First-principles data

Formula, Case, Functional, Remark, Effective correlation energy U for defect charge q = +1 [eV]
Si_C near the 4H-SiC(1-100)/SiO2 interface, "4-fold Si-coordinated site in 4H-SiC, 1.9 Å away from interface 1", HISS, one site in one model; the same calculation in HSE06 missed its lab check, 0.83